- orthorhombic NdNi4Cu (space group Cmmm, No. 65): r²SCAN heat of formation -0.2 eV per atom
- tetragonal Zr16FeSi7 (space group I422, No. 97): r²SCAN heat of formation -0.7 eV per atom
- orthorhombic Sr2NiGe3(012) slab (space group Fmmm, No. 69), ISPIN = 1: r²SCAN surface formation energy 0.8 J m⁻²
- orthorhombic MgS2O7 (space group P212121, No. 19): r²SCAN B0 45 GPa
- tetragonal Hf3GeO8(001) slab (space group I-42m, No. 121): r²SCAN (remark: with the H2O split) adsorption energy for H2O bound to a cationic metal or metalloid centre -1.35 eV, adsorption energy difference (H2O minus NH3) at a metal or metalloid cation site -0.15 eV
- monoclinic Ce2AlGe6 (space group C2/m, No. 12): r²SCAN magnetic moment per atom 0.0 μ_B/atom
- Zr5Pb3B (space group P63/mcm): r²SCAN crystallographic density Dx 9.44 g/cm³, energy relative to competing phases -51 meV/atom, energy of cohesion 5.33 eV per atom, Fermi-level density of states 0.46 per eV per atom
- cubic Ni3Ga3Al4 (space group Im-3m, No. 229): r²SCAN heat of formation -0.4 eV per atom